1. methylated amorphous SiO2 with 2.8 Si-CH3/nm² and 1.4 OH/nm² (model of SiOCH), reaction Ru(dmbd)(CO)3 → Ru(dmbd)(CO)2* + CO (Ru(dmbd)(CO)3 = tricarbonyl(2,3-dimethylbutadiene)ruthenium) at a full inhibitor layer of acetic acid (bound by AcOH + OH* → C2H3O2* + H2O; 0.7 per nm²), 1.45 nm² surface unit cell, gas-phase pressure of 10 Pa: transition-state theory on r2SCAN+rVV10 (remark: not checked against measurements; an unconfirmed saddle; one patch of a glass that a learned potential made; the slab may have a lower form; with estimated vibrations) Arrhenius activation energy of the surface reaction starting from the adsorbed state at 250 °C 1.62 eV, log10 A (s⁻¹), reaction from the adsorbed state, 250 °C 13.0, log10 of the rate constant from the adsorbed state in s⁻¹ at 250 °C -2.6, log kb (base 10, backward reaction, s⁻¹) at 250 °C 11.4, log10 of the reaction probability at 250 °C -16.4